Calculated properties

## Ba2MgO3 [P-3m1]
r2SCAN results
theoretical density: 5.68 g/cc
energy relative to competing phases: 311 meV atom⁻¹
atomization energy per atom: 4.90 eV per atom

## Ti4ZnN2 [Cmcm]
r2SCAN results
theoretical density: 5.51 g/cc
energy relative to competing phases: 16 meV atom⁻¹
atomization energy per atom: 5.54 eV per atom
D(EF): 0.34 per eV per atom

## NdCu2Al5 [Immm]
r2SCAN results
theoretical density: 4.92 g/cc
energy relative to competing phases: 0 meV atom⁻¹
D(EF): 0.26 per eV per atom

## MnNi7As2 [I4/mmm]
r2SCAN results
theoretical density: 8.24 g/cc
energy relative to competing phases: 49 meV atom⁻¹
atomization energy per atom: 4.34 eV per atom
D(EF): 0.62 per eV per atom

## Co21Ga2B6 [Fm-3m]
r2SCAN results
theoretical density: 8.53 g/cc
energy relative to competing phases: 33 meV atom⁻¹
atomization energy per atom: 5.01 eV per atom
D(EF): 0.89 per eV per atom

## baddeleyite-type scandium oxyfluoride
r2SCAN results
theoretical density: 3.87 g/cc
energy relative to competing phases: -28 meV atom⁻¹
atomization energy per atom: 6.66 eV per atom

## Pt3In7 [Im-3m]
r2SCAN results
theoretical density: 10.74 g/cc
energy relative to competing phases: 14 meV atom⁻¹
atomization energy per atom: 3.92 eV per atom
D(EF): 0.19 per eV per atom

## PrRu2Si2 [I4/mmm]
r2SCAN results
theoretical density: 7.57 g/cc
energy relative to competing phases: -176 meV atom⁻¹
D(EF): 0.41 per eV per atom

## WAl [P4/nmm]
r2SCAN results
theoretical density: 11.46 g/cc
energy relative to competing phases: 259 meV atom⁻¹
atomization energy per atom: 5.66 eV per atom
D(EF): 0.55 per eV per atom

## Ga2GeSe [I-42d]
r²SCAN+rVV10 results
theoretical density: 5.15 g/cc
energy relative to competing phases: -1 meV atom⁻¹
atomization energy per atom: 3.55 eV per atom

## rhombohedral antimony selenide
r²SCAN+rVV10 results
theoretical density: 5.87 g/cc
atomization energy per atom: 3.01 eV per atom
experimental value: Sb2Se3 (Pnma): cohesive energy 2.82 eV per atom (heats of formation); Sb2Se3 (orthorhombic, Pnma): density 5.81 g/cm³

## orthorhombic calcium titanate
r2SCAN results
theoretical density: 4.05 g/cc
energy relative to competing phases: -32 meV atom⁻¹
atomization energy per atom: 6.51 eV per atom
experimental value: density 4.1 g/cm³ (orthorhombic phase II, 298 K)